Calculated properties

an isolated pair of neutral Nb and Sn atoms, lowest electronic state found, relative to the separate atoms
functional: scalar-relativistic PBE0
remark: not checked against measurements
interaction energy at a separation of 1.4 Å: 46.76 eV
interaction energy at a separation of 1.5 Å: 30.86 eV
interaction energy at a separation of 1.6 Å: 20.17 eV
interaction energy at a separation of 1.8 Å: 7.975 eV
interaction energy at a separation of 2 Å: 1.958 eV
interaction energy at a separation of 2.2 Å: -0.573 eV

monoclinic ZrO$_2$ (P21/c) missing 3.12% of its O atoms, with the resulting vacancies uncompensated, lattice-matched to the (111) plane of the polar phase at 0% biaxial strain, in its own lowest-energy orientation, Zr$_{32}$O$_{62}$ supercell
functional: DFT (r2SCAN)
remark: not checked against measurements; the monoclinic phase is strongly distorted
average clamped static dielectric constant: 28.2
ε$_{zz}$(0) at fixed strain, z along the film normal, long axis ≈55° and twofold axis ≈55° from z, z within its acute angle: 23.2
mean optical dielectric constant: 5.40
minimum principal static dielectric constant (clamped, constant strain): 17.6
intermediate principal value of the clamped static dielectric tensor: 25.5
largest principal static relative permittivity ε^S: 41.4

gaseous CBrI3, name: bromotriiodomethane
functional: ωB97X-D3(BJ)
E$_{ZPE}$: 0.182 eV
lowest harmonic frequency: 95 cm⁻¹
maximum harmonic wavenumber ν̃_max: 709 cm⁻¹

aqueous cleavage of the Si-O bond of SiF-O at a corner of the cage Si4O6, whose other corners bear H (a cluster model of SiO2) by water, 3 additional explicit water molecules, pure water, associative mechanism
functional: PBE0-D3(BJ)/SMD//B3LYP-D4
remark: this method missed its lab check; the change with temperature is unreliable
common logarithm of the transition-state theory (TST) rate per bond per second in pure water at 80 °C: 6.8
common logarithm of the transition-state theory (TST) rate per bond per second in pure water at 160 °C: 6.5